Computed values

When ErWO4Cl in C2/m is calculated with r2SCAN meta-GGA, the cell volume per atom is 17 Å^3/atom. We ran r2SCAN+U on tetragonal MnO4Ti in #113 and found that its cell volume per atom is 10 Å^3/atom.